DFT results

Q: What does RPBE//r2SCAN+rVV10 give for the reaction Hf(OCH3)3* + F* + Si(CH3)3(OCH3)(g) → Hf(OCH3)4* + SiF(CH3)3(g) at a top Hf atom (originally bonded to 5 F and 1 O) on amorphous HfO$_2$ with 6.7 F/nm² (lateral cell area of 1.19 nm²) (remark: not checked against measurements; one patch of a glass that a learned potential made; the surface is metastable, as it has a lower form)?
A: The energy of reaction for ligand uptake is 0.00 eV.

Q: What does r2SCAN+rVV10 give for the reaction Ga* + F* + CH4(g) → Ga(CH3)* + HF(g) at a top Ga atom (originally bonded to 3 F and 2 O) on F-terminated β-Ga$_2$O$_3$(010) (11.6 F/nm²) (lateral cell area of 1.37 nm²) (remark: not checked against measurements; the surface is metastable, as it has a lower form)?
A: The energy of reaction for ligand uptake is 1.06 eV.

Q: What does r2SCAN+rVV10 give for the reaction AlCl2* + F* + HCl(g) → AlCl3* + HF(g) at a top Al atom (originally bonded to 3 F and 3 O) on fluorinated α-Al$_2$O$_3$ (0001) surface with an F coverage of 10.2 nm⁻² (on a reconstructed surface, cell area 1.37 nm²) (remark: not checked against measurements; a state may be metastable; the starting site has a lower form; the surface has many rebuilt forms, and lower ones may exist)?
A: The energy of reaction for ligand uptake is 0.62 eV.

Q: What does r2SCAN+rVV10 give for the reaction Al(C2H5)2* + F* + C2H6(g) → Al(C2H5)3* + HF(g) at a top Al atom (originally bonded to 5 F) on AlF$_3$ (amorphous) (lateral cell area of 1.39 nm²) (remark: not checked against measurements; a state may be metastable; one site of one small amorphous model)?
A: The energy of reaction for ligand uptake is 3.20 eV.

Task: estimate the RPBE//r2SCAN+rVV10 result for the reaction Zr(acac)2* + F* + Sn(acac)2(g) → Zr(acac)3* + SnF(acac)(g) at a top Zr atom (originally bonded to 6 F) on β-ZrF$_4$(100) surface (lateral cell area of 1.54 nm²) (remark: not checked against measurements; a state may be metastable; crowded by its periodic images).
Answer: energy of reaction for ligand uptake 1.23 eV

Task: estimate the RPBE//r2SCAN+rVV10 result for the reaction Hf(acac)2* + Hacac(g) → Hf(acac)3* + H* (on O) at a top Hf atom (originally bonded to 6 O) on m-HfO$_2$(-111), clean surface (lateral cell area of 1.31 nm²) (remark: not checked against measurements; a state may be metastable; crowded by its periodic images; the last uptake includes an O atom's return to its site).
Answer: energy of reaction for ligand uptake 0.87 eV

Q: What does r2SCAN+rVV10 give for the reaction InBr2* + F* + SiBr4(g) → InBr3* + SiFBr3(g) at a top In atom (originally bonded to 3 O and 3 F) on fluorinated (111)-oriented slab of bixbyite In$_2$O$_3$ with 3.4 × 10¹⁴ fluorine atoms per cm² (lateral cell area of 1.78 nm²) (remark: not checked against measurements; a state may be metastable)?
A: The energy of reaction for ligand uptake is -0.94 eV.